When the reaction H(g) + SiH2Cl* → SiH2* + HCl(g) (abstraction by a radical) at a surface C atom on diamond(001) (2×1), H-covered apart from the site (neighbouring C capped by H, 1.01 nm² simulation cell) is calculated with r2SCAN+rVV10, the zero-point correction to the activation barrier (from the adsorbed state) is 0.01 eV, the zero-point correction to the transition-state energy (relative to the separated reactants) is 0.03 eV, the zero-point correction to the adsorption energy before reaction is 0.03 eV and the zero-point correction to the reaction energy (from the separated reactants to the separated products) is 0.08 eV.
We ran r2SCAN+rVV10 on r2SCAN geometries on brittle cleavage along a (10-10) sheet of V solutes occupying Ta lattice sites in hexagonal TaN (tantalum mononitride) in No. 187 (WC-type lattice, V density 2.95 nm⁻² or 1 in 4 primitive plane cells, charge-neutral cell, cut between atomic layers 1.70 Å apart, exposing N on one side and Ta on the other) (remark: not checked against measurements; r2SCAN probably overstates the clean faces' magnetism; the clean faces are a reconstruction, which may need heat to form) and found that its change in the relaxed work of separation per V atom (its segregation energy from the crystal to the new surface, negative if it embrittles) is 0.23 eV, its relative change in the relaxed work of separation (from the pure crystal's) is 2.2 % and its relaxed work of separation (both faces together) is 5.04 J/m².
When an O atom (bonded to 3 Ga and 1 Zn at 1.87 to 2.23 Å) in amorphous Ga-Zn-O with Ga:Zn = 5:1 (defect-free quenched configuration #7) is calculated with DFT-r2SCAN (remark: such values missed their lab check; a learned potential made the glass), the quadrupole coupling C_Q of ¹⁷O is 3.32 MHz and the field-gradient asymmetry η is 0.50.
We ran PBE0-D3(BJ)/SMD//B3LYP-D4 on the aqueous oxidation of the Si-C bond of Si(OH)F2-CH2SiH3 (a cluster model of SiC or SiCO) by H2SO5 (3 further explicit waters, etchant at 1 mol/L, its parts already together, multistep oxidation) (remark: this method missed its lab check) and found that its Gibbs energy of the reactant complex relative to the separated reactants (25 °C) is 16.4 kJ/mol, its Gibbs energy of the intermediate relative to the separated reactants (adduct, 25 °C) is 66.1 kJ/mol, its Gibbs energy of the second transition state relative to the separated reactants (C-O forms, Si-C breaks, O-O breaks and H transfer, 25 °C) is 118.7 kJ/mol and its Gibbs energy of the product complex relative to the separated reactants (25 °C) is -301.9 kJ/mol.